Computed values

monoclinic La4NNi2 (C2/m, monoclinic)
functional: r²SCAN
interband contribution to ε2 at 0.5 eV: 70
interband contribution to ε2 at 0.75 eV: 50
interband contribution to ε2 at 1 eV: 29
interband contribution to ε2 at 1.25 eV: 22
interband contribution to ε2 at 1.5 eV: 21
interband contribution to ε2 at 2 eV: 17

triclinic C12H12I3N2Sb (P-1, triclinic)
functional: r²SCAN+rVV10
Pugh's ductility index (B/G): 2.17
longitudinal acoustic velocity: 2.68 km s⁻¹
transverse sound velocity: 1.43 km s⁻¹
average sound velocity: 1.60 km s⁻¹
ΘD: 197 K
κph,min: 0.53 W/mK

tetragonal Co3Fe5 (P4/mmm, tetragonal)
functional: r²SCAN
worst-axis ρ0λ: 12.1 ×10⁻¹⁶ Ω m²
degree of transport spin polarisation: 78 %

triclinic C17H14N2O (P-1, triclinic)
functional: r²SCAN+rVV10
formation energy: 0.0 eV/atom